Ti4Fe3Ni (Pmmm), Ta substituting for Ti (next to 8 Fe), 1 in 16 / r2SCAN / substitution energy: 0.55 eV
cadmium sulphide (Pmmn), Se_S center (site 1 of 2), 1 in 12 / MACE-MPA-0 (machine-learned potential) / substitution energy: 0.03 eV
lanthanum disulfide (Pnma), P_S center (site 2 of 3), 1 in 32 / MACE-MPA-0 (machine-learned potential) / substitution energy: 0.45 eV
Ac1 Br6 In2 Rb1 (R3), Tl_In center (site 1 of 2), 1 in 6 / r2SCAN / substitution energy: -0.53 eV
wurtzite magnesium selenide (P63mc), Bi_Se center, 1 in 36 / SOGGA (remark: doubtful: it includes the strain energy of another functional's geometry) / substitution energy: 3.77 eV
K2NiF4-type Ba2ZrO4, Ir_Zr center, 1 in 5 / LDA (remark: doubtful: it includes the strain energy of another functional's geometry) / substitution energy: 7.98 eV
P3 Ti5 (P63/mcm), substitutional vanadium on the titanium site (5-fold site), 1 in 20 / r2SCAN+SOC (remark: doubtful: it includes the strain energy of another functional's geometry) / substitution energy: 0.81 eV
Bi2 Ge1 Te4 (R-3m), Ag_Bi center, 1 in 8 / HSE06 (remark: doubtful: it includes the strain energy of another functional's geometry) / substitution energy: 1.45 eV